{"compound": "Mg2TiO4 (magnesium orthotitanate)", "space_group": "P4122, #91", "system": "Nb(Ti) center", "method": "r2SCAN with HSE06 band edges", "crossing-point barrier for nonradiative multiphonon hole capture by the center in charge state 0 [eV]": 2.77}